DFT results

| Crystal | Space group | Case | Theory | Result |
|---|---|---|---|---|
| β-BLuO3 | - | temperature: 100 | Boltzmann equation in r²SCAN | average κL at 100 K (BTE, r2SCAN) 35.93 W/m·K; smallest principal value of the lattice thermal conductivity tensor at 100 K from the Boltzmann transport equation with r²SCAN 34.46 W/m·K; r2SCAN Boltzmann-transport lattice thermal conductivity anisotropy (highest/lowest direction) at 100 K 1.13; mean phonon Γ/ω at 100 K (r2SCAN BTE) 0.38 %; proportion of κL due to wave-like phonon tunnelling at 100 K (Boltzmann equation, r2SCAN) 0.52 % |
| Ag2SeSnTe2 | Cmc21, No. 36 | temperature: 100 | Boltzmann equation in r²SCAN | average κL at 100 K (BTE, r2SCAN) 2.26 W/m·K; smallest principal value of the lattice thermal conductivity tensor at 100 K from the Boltzmann transport equation with r²SCAN 2.12 W/m·K; r2SCAN Boltzmann-transport lattice thermal conductivity anisotropy (highest/lowest direction) at 100 K 1.19; mean phonon Γ/ω at 100 K (r2SCAN BTE) 2.07 %; proportion of κL due to wave-like phonon tunnelling at 100 K (Boltzmann equation, r2SCAN) 2.19 % |
| ordered Mg0.25Hg0.25Zn0.5S | I-42m, No. 121 | temperature: 100, grain: 20 | Boltzmann equation in r²SCAN | average κL at 100 K (BTE, r2SCAN) 16.19 W/m·K; mean phonon Γ/ω at 100 K (r2SCAN BTE) 0.42 %; proportion of κL due to wave-like phonon tunnelling at 100 K (Boltzmann equation, r2SCAN) 0.22 %; average lattice thermal conductivity at 100 K for a grain size of 20 nm (BTE, r2SCAN) 2.12 W/m·K |
| CuAuS | Pbcm | temperature: 100 | Boltzmann equation in r²SCAN | average κL at 100 K (BTE, r2SCAN) 2.31 W/m·K; smallest principal value of the lattice thermal conductivity tensor at 100 K from the Boltzmann transport equation with r²SCAN 0.81 W/m·K; r2SCAN Boltzmann-transport lattice thermal conductivity anisotropy (highest/lowest direction) at 100 K 5.32; mean phonon Γ/ω at 100 K (r2SCAN BTE) 2.94 %; proportion of κL due to wave-like phonon tunnelling at 100 K (Boltzmann equation, r2SCAN) 3.62 % |